DFT results

| compound | symmetry | system | method | result |
|---|---|---|---|---|
| Ag2CrCO2F6 | P-1 | start: HSE06 | G0W0 from HSE06 | band gap by G0W0 from HSE06 3.35 eV; least direct gap within one spin by G0W0 from HSE06 3.46 eV; splitting of the conduction edge between the spins by G0W0 from HSE06 1.55 eV; splitting of the valence edge between the spins by G0W0 from HSE06 0.05 eV |
| ZnGa2As2 | P-3m1 | - | r2SCAN+rVV10 | magnetic moment 0.00 μB per atom |
| monoclinic Gd2 Ni2 O5 | P21/m | - | DFT-r2SCAN | density 7.94 g/cm³; energy above competing phases 84 meV/atom; cohesive energy 6.01 eV/atom |
| Co2Zr2TaN5 | Cm | - | DFT-r2SCAN | largest atomic moment 1.88 μB; magnetisation 0.00 T; lead of parallel spins over the best other order -44 meV per magnetic atom |